First-principles data

Within HISS, substitutional iron on the aluminum site in rhombohedral perovskite AlLaO₃ (net spin moment: 4 μB for charge +1, 5 μB for charge 0) (remark: the carrier changes its orbital on the way; from an extrapolated curve; such barriers missed their lab check, and real ones can be far lower) is found to have a classical capture barrier from the configuration-coordinate curves (hole capture at charge 0) of 0.00 eV.
Within HSE06 on r2SCAN geometries, a Zn atom (bonded to 4 O; 3.01 Å from the defect) at interstitial H (charge -1; as a hydroxyl; nearest metals Zn at 2.3 Å, In at 2.6 Å, Ga at 2.8 Å, In at 2.9 Å and Zn at 3.0 Å) in In-Ga-Zn oxide (amorphous, 5:1:3 metal atomic ratio) (remark: such values missed their lab check; a learned potential made the glass; it may ionize in a larger cell; metals trap two of the electrons, and in HSE06 such forms are almost never as stable as charge +1) is found to have a quadrupole coupling C_Q of ⁶⁷Zn of -21.1 MHz.
Within HISS, As on Ga's site near the interface of Al2O3 on cation-terminated In0.5Ga0.5As(001) (6.5 Å into the In0.5Ga0.5As from interface 1, the upper cation-terminated (001) face of In0.5Ga0.5As against Al2O3, at a site bonded to 4 As, Fermi level at the VBM of In0.5Ga0.5As, against grey As and α-Ga) (remark: one site in one model; a hybrid's energy for a metal is a doubtful reference; not checked against measurements) is found to have a formation energy (charge +1) of 1.82 eV and a formation energy (charge 0) of 2.39 eV.
gas-phase silyl group transfer between HfI₄ and Si₂Cl₆ producing Hf(SiCl₃)I₃ and SiCl₃I was studied in ωB97M-V//ωB97X-D3(BJ) (remark: not checked against measurements), where its activation enthalpy at 298 K (from separated reactants, singlet path) equals 180.4 kJ/mol.